DFT results

gaseous SiMe3(acac)⁻, doublet, anion of: (acetylacetonato)trimethylsilane by ωB97X-D3(BJ) => smallest ∠(C–Si–O) 84 degrees, θ_max(C–Si–O) 176 degrees, bond angle ∠(O–Si–O) 90 degrees